Simulation summary

We ran transition-state theory with Eckart tunneling on r2SCAN-D4//ωB97X-D3(BJ) on the protonolysis reaction W(OH)Cl5(g) + H2O(g) → W(OH)2Cl4(g) + HCl(g) (remark: the same calculation in ωB97M-V missed its lab check on rates) and found that its log10(k_∞/cm³ molecule⁻¹ s⁻¹) at 100 °C is -22.3, its log10(k_∞/cm³ molecule⁻¹ s⁻¹) at 200 °C is -20.6, its log10(k_∞/cm³ molecule⁻¹ s⁻¹) at 300 °C is -19.4 and its log10(k_∞/cm³ molecule⁻¹ s⁻¹) at 400 °C is -18.6.

We ran r²SCAN on an O atom (bonded to 3 Ga; 2.76 Å from the defect) at interstitial H (charge +1; as a hydroxyl; nearest metals Ga at 2.4 Å, Ga at 2.4 Å, Ga at 2.5 Å, Ga at 2.5 Å and Ga at 2.6 Å) in amorphous Ga2O3 (remark: such values missed their lab check; a learned potential made the glass) and found that its ¹⁷O quadrupole coupling constant (C_Q) is 4.55 MHz and its electric field gradient asymmetry parameter is 0.48.

When the (V_Hf–Si_Hf) defect complex in hafnon (HfSiO4) (charge -4, C2 symmetry, local vibrational mode: the highest of 3 found about its light atoms, in a phonon gap) is calculated with r²SCAN (remark: its lab check passed, but had no case like this), the harmonic wavenumber ν̃ is 786 1/cm and the ω_harm (defect ²⁸Si → ³⁰Si) is 779 1/cm.

When Au_i in β-MoSi2 is calculated with r²SCAN (remark: may be far off, from a poor partition), the net atomic charge of Au from Bader analysis, defect charge state +1 is -2.66 e and the net atomic charge of Au from Bader analysis, defect charge state -1 is -2.62 e.

We ran r²SCAN on the (V_O–Ga_Al) defect complex in theta-Al2O3 [C2/m, no. 12] (in its lowest form at each charge) (remark: the supercell may bias an open shell's anisotropy; not checked against measurements) and found that its slope of defect formation energy vs. (001) biaxial tensile strain, charge state -1, Fermi level at VBM is -1 meV/% and its strain derivative of the defect formation energy under uniaxial tension along [100], charge state -1, Fermi level at the VBM is -28 meV/%.

When an added P atom (bonded to 3 C at 1.89 to 1.91 Å; 0.6 Å into the 4H-SiC from the interface at the Si face (0001) of 4H-SiC) at a Si dangling bond (backed by three C) with P in place of the Si (charge 0; 0.6 Å into the 4H-SiC from the interface at the Si face (0001) of 4H-SiC) in a stack of SiO2 on the polar faces of 4H-SiC is calculated with r2SCAN ΔSCF on HSE06 geometries (remark: atoms' shifts narrowly missed their lab check; one small model of the interface), the P 2p3/2 BE (vs. 4H-SiC VBM, calibrated to one measured line) is 128.82 eV.

When the reaction Mo(PhEt)2* → Mo(PhEt)* + PhEt* on Mo(321) precovered with 7.8 H per nm² (1.67 nm² cell, PhEt: ethylbenzene) is calculated with rev-vdW-DF2 (remark: this method missed its lab check on clean surfaces' barriers; DFT didn't follow the whole path), the transition-state energy relative to that on the clean surface, both referenced to the gas phase is 0.89 eV.

We ran rev-vdW-DF2 on the reaction CH3CH2OH* → CH3CHOH* + H* on Ru(0001) precovered with 2.9 CH2CHCH2 per nm² (1.02 nm² cell) and found that its breaking C-H bond distance at the TS is 1.51 Å, its imaginary frequency of the transition state (magnitude, rigid slab) is 924 1/cm, its total net Bader charge of the adsorbed species in the TS geometry is -0.17 e and its change in forward activation energy on including zero-point energy is -0.15 eV.

We ran PBEsol ΔSCF on HSE06 geometries on a Ge atom (bonded to 3 Ge at 2.47 to 2.49 Å; 0.0 Å from the defect's centre; 1.3 Å into the Ge from the interface) at a Ge dangling bond (backed by three Ge) (charge -1; 1.3 Å into the Ge from the interface) in a stack of GeO2-covered Ge(001) (remark: atoms' shifts narrowly missed their lab check; one small model of the interface) and found that its Ge 2p CLS vs. the average BE inside defect-free Ge is -0.90 eV, its ΔE_init(Ge 2p) relative to the mean binding energy inside the defect-free Ge is -0.99 eV and its core-hole relaxation contribution to the Ge 2p photoelectron binding-energy shift, with zero at the mean line inside the defect-free germanium is 0.09 eV.

We ran LAK on r2SCAN geometries on a Ga atom (bonded to 4 O; 2.40 Å from the defect) at interstitial H (charge -1; as a hydroxyl; nearest metals Ga at 2.4 Å, Ga at 2.4 Å, Ga at 2.5 Å, Ga at 2.7 Å and In at 2.9 Å) in amorphous In-Ga-O with In:Ga = 1:2 (remark: such values missed their lab check; a learned potential made the glass; metals trap two of the electrons, and in HSE06 such forms are almost never as stable as charge +1; includes a lasting rearrangement of the glass; the sign means little, as η is near 1) and found that its NQCC C_Q for Ga-71 is -13.3 MHz.

We ran rev-vdW-DF2 on solid In2(C4H7O3)2(Me)4 (C4H7O3 has SMILES COC(=O)C(C)[O-]) (molecular crystal, space group P21) (remark: this method missed its lab check on differences between like compounds; melting and decomposition are ignored; this method overstates metal-organics' vapor pressures, on average over tenfold; this functional's sublimation energies depend on the pseudopotentials) and found that its common logarithm of the equilibrium vapor pressure in Pa at 25 °C is -2.6, its common logarithm of the equilibrium vapor pressure in Pa at 50 °C is -0.8, its common logarithm of the equilibrium vapor pressure in Pa at 100 °C is 2.0, its common logarithm of the equilibrium vapor pressure in Pa at 150 °C is 4.1 and its T_sub(P_vap = 1 Torr) is 375 K.

We ran RPBE//rev-vdW-DF2 on the cleavage of CH3NCH2CH(CH3)O* into CH3CHCH2NCH3* and O* on the Al/Cu-terminated (101) surface of θ-phase CuAl2 and found that its transition-state energy relative to the adsorbed reactant is 1.14 eV.

We ran r2SCAN with half a core hole on the O atom (of those within 4 Å) whose 1s level changes most at an O vacancy (charge 0) in amorphous In-Ga-Zn-O (In:Ga:Zn = 1:2:1) (remark: such values missed their lab check; a learned potential made the glass; some sites include a lasting rearrangement of the glass) and found that its photon energy at which the O K-edge absorption cross-section rises to 0.25 Mb (mean of 32 sites, 1 eV broadening, calibrated on the experimental ZnO peak) is 531.90 eV, its onset energy E_onset of the O K absorption edge at 0.25 Mb (smallest of 32 site values, 1 eV broadening, calibrated against the measured ZnO peak) is 530.49 eV, its max E_onset of the O K edge (32 sites, σ_abs = 0.25 Mb, broadening 1 eV, aligned to exp. ZnO peak) is 532.95 eV, its spread (1 s.d.) of the X-ray absorption onset at the oxygen K edge among 32 sites is 0.59 eV, its average O K-edge NEXAFS onset energy (7 sites each bonded to 2 Ga and 1 Zn, 0.25 Mb cross-section criterion, 1 eV broadening, aligned using the experimental ZnO peak) is 532.40 eV and its average O K-edge NEXAFS onset energy (3 sites each bonded to 2 In and 1 Ga, 0.25 Mb cross-section criterion, 1 eV broadening, aligned using the experimental ZnO peak) is 531.18 eV.

We ran harmonic transition-state theory on RPBE//rev-vdW-DF2 on the reaction Ni(EtCp)2* → Ni(EtCp)* + (EtCp)* on Ni/Si-terminated NiSi(111) precovered with 5.2 Cl per nm² (1.54 nm² cell) (remark: the layer rearranges into a higher form than its reference, and a lower one may exist; the search may have missed a lower arrangement of the layer; a lower path may have been missed; DFT didn't follow the whole path; the saddle is mainly another motion than the bond's breaking; may be too fast, as any rise to the separated fragments isn't counted; the reactant is unbound in this method, so this means little) and found that its 200 °C forward rate constant, log10(k/s⁻¹) is -3.8, its 300 °C forward rate constant, log10(k/s⁻¹) is -1.0 and its 400 °C forward rate constant, log10(k/s⁻¹) is 1.0.

When the etch step CH3Cl(g) → CH3 (on 1 Al and 2 Ru) + Cl (on 2 Ru) (CH3Cl breaking its C-Cl bond) on clean RuAl(110) slab (1.00 nm² cell) is calculated with r2SCAN+rVV10 (remark: r2SCAN+rVV10's magnetism here may be an artefact), the q_Bader(Ru, reacting atom) at the TS is -1.57 e, the q_Bader(C, reacting atom) at the TS is -0.04 e and the q_Bader(Cl, reacting atom) at the TS is -0.47 e.

We ran HSE06 ΔSCF on r2SCAN geometries on an O atom (neighbours Ga at 1.81 Å (which has 5 O), Zn at 1.87 Å (5 O), Zn at 2.01 Å (4 O); 3.03 Å from the defect) at an O vacancy holding one H (charge +1; as H on metal; the missing O was bonded to 3 Ga; nearest metals Ga at 1.8 Å, Ga at 1.8 Å, Ga at 3.3 Å, Ga at 3.4 Å and Ga at 3.4 Å) in amorphous In-Ga-Zn-O (In:Ga:Zn = 1:3:2) (remark: not checked against measurements; a learned potential made the glass; without the cell's charged background, about 0.2 eV higher per unit of positive charge) and found that its O 1s binding energy relative to the average for oxygen in the defect-free film is -0.90 eV.